At the PET-MAD (a learned potential) level, the monolayer Tc/Nb(110) surface with adsorbed oxygen shows an O adsorption energy at 1/4 ML coverage of -4.87 eV, a differential O adsorption energy from 1/4 to 1/2 ML of -4.02 eV, an incremental adsorption energy of O from 1/2 to 1 ML coverage of -3.46 eV and a ν(O–surface) at 1/4 ML coverage of 267 cm⁻¹.
According to PET-MAD (a learned potential), the -3%-strained Os(1 ML)/Ag(111) surface with adsorbed oxygen has an O adsorption energy at 1/4 ML coverage of -5.02 eV, a differential O adsorption energy from 1/4 to 1/2 ML of -3.74 eV, an incremental adsorption energy of O from 1/2 to 1 ML coverage of -2.99 eV and a ν(O–surface) at 1/4 ML coverage of 469 cm⁻¹.
At the PET-MAD (a learned potential) level, the +9%-strained Mg(1 ML)/Mo(110) surface with adsorbed oxygen shows an O adsorption energy at 1/4 ML coverage of -5.31 eV, a differential O adsorption energy from 1/4 to 1/2 ML of -6.07 eV, an incremental adsorption energy of O from 1/2 to 1 ML coverage of -5.21 eV and a ν(O–surface) at 1/4 ML coverage of 232 cm⁻¹.
According to HSE06 (our DFT code, free layers: 2, k points: 12, layers: 4), oxygen on a monolayer of Al on Pt on Al(111) at +5% strain has an O adsorption energy at 1/4 ML coverage of -4.54 eV, a differential O adsorption energy from 1/4 to 1/2 ML of -4.83 eV, an incremental adsorption energy of O from 1/2 to 1 ML coverage of -5.44 eV and a work function change at 1/4 ML of -0.04 eV.
At the HSE06 (our DFT code) level, the monolayer Ti/W(110) surface with adsorbed oxygen shows an O adsorption energy at 1/4 ML coverage of -6.28 eV, a differential O adsorption energy from 1/4 to 1/2 ML of -5.71 eV, an incremental adsorption energy of O from 1/2 to 1 ML coverage of -4.66 eV and a work function change at 1/4 ML of -0.22 eV.
According to the mean of r²SCAN and BEEF-vdW, oxygen on a monolayer of Al on Rh(111) at +0.7% strain has an O adsorption energy at 1/4 ML coverage of -4.73 eV, a differential O adsorption energy from 1/4 to 1/2 ML of -4.63 eV, an incremental adsorption energy of O from 1/2 to 1 ML coverage of -4.82 eV, a ν(O–surface) at 1/4 ML coverage of 479 cm⁻¹ and a layer inversion energy for the two outermost layers under adsorbed oxygen of 0.97 eV per atom.
According to r²SCAN (our DFT code), O on Ni(111) under +8% strain has an O adsorption energy at 1/4 ML coverage of -2.80 eV, a differential O adsorption energy from 1/4 to 1/2 ML of -2.38 eV, an incremental adsorption energy of O from 1/2 to 1 ML coverage of -0.969 eV and a ν(O–surface) at 1/4 ML coverage of 375 cm⁻¹.
According to PET-MAD (a learned potential), oxygen adsorbed on an Al bilayer on Pd(111) at a strain of +8% has an O adsorption energy at 1/4 ML coverage of -5.55 eV, a differential O adsorption energy from 1/4 to 1/2 ML of -5.85 eV, an incremental adsorption energy of O from 1/2 to 1 ML coverage of -6.44 eV and a ν(O–surface) at 1/4 ML coverage of 381 cm⁻¹.
At the the mean of r²SCAN and BEEF-vdW level, the +3%-strained Rh(1 ML)/Os(0001) surface with adsorbed oxygen shows an O adsorption energy at 1/4 ML coverage of -1.88 eV, a differential O adsorption energy from 1/4 to 1/2 ML of -1.43 eV, an incremental adsorption energy of O from 1/2 to 1 ML coverage of -1.00 eV, a work function change at 1/4 ML of 0.43 eV, a ν(O–surface) at 1/4 ML coverage of 409 cm⁻¹ and a layer inversion energy for the two outermost layers under adsorbed oxygen of 0.15 eV per atom.
According to PET-MAD (a learned potential), oxygen on Pd(111) at +7.5% strain has an O adsorption energy at 1/4 ML coverage of -2.53 eV, a differential O adsorption energy from 1/4 to 1/2 ML of -2.05 eV, an incremental adsorption energy of O from 1/2 to 1 ML coverage of -0.957 eV and a ν(O–surface) at 1/4 ML coverage of 367 cm⁻¹.
At the BEEF-vdW (VASP, free layers: 2, k points: 12, layers: 4) level, O on Co(0001) under +2% strain shows an O adsorption energy at 1/4 ML coverage of -2.53 eV, a differential O adsorption energy from 1/4 to 1/2 ML of -1.71 eV, an incremental adsorption energy of O from 1/2 to 1 ML coverage of -0.896 eV and a ν(O–surface) at 1/4 ML coverage of 461 cm⁻¹.
According to BEEF-vdW (VASP, free layers: 2, k points: 12, layers: 4), O on Fe(110) under +6% strain has an O adsorption energy at 1/4 ML coverage of -3.24 eV and a ν(O–surface) at 1/4 ML coverage of 429 cm⁻¹.